Simulation summary

r2SCAN run on HfTaNb2C4 (P2/m) finished: density of states at the Fermi level = 0.33 per eV per atom
r²SCAN+U+rVV10 run on CsAgFeCl6 (C2) finished: electron effective mass along b = 9.9 mₑ, a-axis electron effective mass = 24 mₑ
r2SCAN run on Sc3Pt7Si4 (C2/m, monoclinic) finished: V/N = 15.9 Å^3/atom
r2SCAN run on YScZnAl (F-43m, cubic) (remark: metallic, and in good metals electrons carry most of the heat) finished: electronic contribution to the thermal conductivity at 300 K (Wiedemann–Franz law) = 26 W/m-K, B/G = 1.55, longitudinal sound velocity = 5.50 km/s, sound velocity vT (shear mode) = 3.24 km/s, average speed of sound = 3.59 km/s, θD = 387 K, minimal lattice thermal conductivity (k_min) = 0.88 W/m-K
HSE06 run on Cs2WF6 (P-3m1, trigonal) finished: calculated Eg (direct) = 2.07 eV
r²SCAN+rVV10 run on SnCO3 (Pnma, orthorhombic) finished: V/N = 13.7 Å^3/atom
r²SCAN+rVV10 run on Rb3VS3 (P21/c, monoclinic) finished: V/N = 30.1 Å^3/atom
r2SCAN run on Rh2SnBi (Pmc21) finished: avg. Bader vol. (Rh) = 18.9 Å^3, avg. Bader vol. (Sn) = 18.9 Å^3, avg. Bader vol. (Bi) = 21.5 Å^3
r²SCAN+rVV10 run on Ba3InAs3 (Pnma) finished: electron effective mass along b = 0.17 mₑ, a-axis electron effective mass = 1.3 mₑ, effective electron mass in the c direction = 1.6 mₑ
r²SCAN+rVV10 run on Rb2Li2TeSe (P4mm) finished: formation energy per atom = -1.31 eV per atom
HSE06 run on NaAgIrCl6 (P-31c, trigonal) finished: largest unsigned sphere-projected magnetic moment among iridium sites = 0.61 Bohr magnetons
r2SCAN run on Ti2ON2 (P1, triclinic) finished: B/G = 2.01, longitudinal sound velocity = 9.25 km/s, sound velocity vT (shear mode) = 5.06 km/s, average speed of sound = 5.64 km/s, θD = 768 K, minimal lattice thermal conductivity (k_min) = 2.3 W/m-K
r2SCAN run on Rh7IrPt4 (P-3m1) finished: V/N = 14.3 Å^3/atom
r²SCAN+U run on NiAuO2 (P63/mmc, hexagonal) finished: electron occupation of the 3d subshell per nickel atom = 8.1, band center ε_3d − EF of occupied Ni states = -3.30 eV, electron occupation of the 5d subshell per gold atom = 9.3, band center ε_5d − EF of occupied Au states = -3.89 eV, electron occupation of the 2p subshell per oxygen atom = 5.0, band center ε_2p − EF of occupied O states = -4.13 eV
r2SCAN run on Ba3ScAl2O8 (C2/m, monoclinic) finished: magnitude of CQ(Al) = 2.05 MHz, highest-frequency Al NQR line = 0.612 MHz
r²SCAN+rVV10 run on DyPSeS3 (P-1, triclinic) (remark: 4f levels left out) finished: ΔE_hull = 14 meV atom⁻¹, crystallographic density Dx = 4.17 g/cm3